Simulation summary

Compound, Space group, Functional, Rigidity modulus [GPa], Modulus of elasticity [GPa], Poisson's ratio ν, Calculated density [g/cc], Bulk modulus [GPa], Elastic anisotropy index Aᵁ
C12H12BN8O4PbRe, P-1, r2SCAN+rVV10, 7.6, 19.6, 0.29, 2.88, 14.7, 1.1
PdCoLa2O6, R-3, r2SCAN+U, 63.2, 168, 0.33, 7.25, 167, 0.21
CrMoV2, R-3m, DFT (r2SCAN), 83.1, 210, 0.26, 7.65, 144, 0.49
BaMgZnAl2, Imm2, DFT (r2SCAN), 34.4, 82.7, 0.20, 3.80, 46.3, 0.28